Simulation summary

1. KAg2Te2 [P2_1/m], (11-1) face: r²SCAN+rVV10 surface energy γ 0.4 J m⁻²